Computed values

1. β-SiC, chromium in an interstitial position: DD-RSH-CAM (remark: a lower state may be missing; a charge may not be stable; a further charge may be stable; this method missed its lab check) maximum stable charge state 3 e